CuNiSb [P4/nmm, No. 129] by AM05 => formation energy -0.2 eV per atom
LiKSO$_4$ [I$\bar{4}$, No. 82], keeping the LiAgSO$_4$ lattice by DFT-HSE06 => calculated VBM–CBM gap 7.7 eV
Mg$_4$Ag$_3$Ga [P4/mmm, No. 123] by rev-vdW-DF2 => calculated VBM–CBM gap 0.0 eV
RbCs$_2$K$_2$F$_5$ [C2/m, No. 12] by PET-MAD-S 1.6 (machine-learned potential) => formation energy -2.9 eV per atom
BaYTe2 [R-3m] by DFT-PBEsol => density of states within about 0.2 eV of the Fermi energy 0.445 states/eV per atom, mean carrier speed at the Fermi energy 5.842 10⁵ m/s, Hill shear modulus 25.65 GPa, E$_{Hill}$ 65.34 GPa, elastic stiffness c11 78.61 GPa, elastic stiffness c12 23.40 GPa
TiMoC [Cm, No. 8] by PET-OMAD-S (machine-learned potential) (remark: without LO-TO splitting) => highest Γ-point phonon frequency 703 cm-1
ZrV5Ga2N2 [Amm2] by DFT-HSE06 => formation energy -0.8 eV per atom
CoZrF6 [R-3] by DFT-PBEsol (remark: doubtful) => unit-cell edge length a 5.692 Å; vs experiment: a = 5.466, c = 13.982 Å (LiSbF6 type, 50 K, neutron powder diffraction)
HfZrGeP [R3m, No. 160] by HISS => calculated VBM–CBM gap 0.0 eV
Au2Pd2SnSb [R3m] by r2SCAN+SOC => density of states within about 0.2 eV of the Fermi energy 0.382 states/eV per atom
Cu$_2$SbPS$_8$ [C2, No. 5] by HSE06+D3(BJ) (remark: doubtful) => effective mass of electrons 0.79 m0
HgPb$_3$Se$_4$ [P$\bar{4}$3m, No. 215] by DFT-HSE06 (remark: doubtful: the gap is so narrow that the bands may be inverted) => hole effective mass (harmonic mean over directions) 0.630 m0